- Ge(100)-(2×1) with the dangling bond of every dimer atom saturated by one H, O atom (in Cl2MoO2; bonded to Mo, and to Ge of the surface) of reacted MoO2Cl2 (inserted into a surface Ge-Ge bond), coverage 0.78 per nm²: PBEsol ΔSCF on r2SCAN+rVV10 geometries (remark: its lab check passed, but had no case like this; other products may be lower; less sure, as electrons probably drifted into a level that the hole pulls down) O 1s core-level binding energy (CLBE, from the surface's pre-adsorption vacuum level, aligned to one measured peak) 535.84 eV